Calculated properties

## bare monoclinic HfO2(001), etch step *HfF2 + HF(g) → *HfF2-F + H (on 1 O) (HF splitting its H-F bond; once the site has reacted with 2 HF), 1.06 nm² cell
ωB97M-V//r²SCAN+rVV10 results
remark: not checked against measurements; a barrierless path may exist; a higher saddle may lie on the way; a lower path may exist; the product is barely a minimum; the saddle covers only a later part of the step; the saddle covers only part of the step; the saddle may be that of another motion; the surface is metastable, as it has a lower form
reverse barrier: 0.00 eV

## Si4O5N2 on a Si(001) substrate, Si dangling bond (backed by three Si, a model of the Pb1 centre) near the interface, 1.0 Å into the Si from interface 2, total charge 0, reaction: Si-H → bare Si + H in a nearby bond
HISS results
remark: one path at one site in one model; the products have a lower arrangement; the same calculation in HSE06 missed its lab check
reverse barrier: 0.46 eV
energy difference between final and initial states, E_f − Ei: 2.33 eV